Calculated properties

- NiB3 [Fmmm]: r2SCAN volume 7.7 Å³ per atom
- Mo3O5 [P2_1/c]: r2SCAN+U volume 11.8 Å³ per atom
- Ge2WO5 [Cc]: r2SCAN+rVV10 volume 15.8 Å³ per atom
- ZrV2O6 [I4/mmm]: r2SCAN+U volume 13.0 Å³ per atom